DFT-LDA predicts that Sn3STe3Se2 (space group P1) has a B_0 of 38 GPa. PET-OMAD-S+D3(BJ) (machine-learned potential) gives Rb2InGaH4 (space group Amm2) (remark: without LO-TO splitting) a maximum zone-center phonon frequency (no LO-TO splitting) of 1597 cm^-1. DFT (PBEsol) predicts that ordered Hg0.5Zn0.5BeSSe (space group Cmm2) has an electron effective mass m* of 0.16 m_0. r2SCAN meta-GGA predicts that Mg2Pd2Sn (space group Immm) (constrained to the Mg2Pd2Ga lattice) has a calculated E_gap of 0.0 eV.